crystal  symmetry  functional  maximum local moment m_max [Bohr magnetons]  net magnetization [T]  magnitude of the spin polarization at the Fermi level [%]  energy of the lowest non-ferromagnetic order relative to the ferromagnetic state [meV per magnetic atom]
tetragonal UPt2GaSi  P4/nmm  PBEsol  1.93  0.00  0.0  -44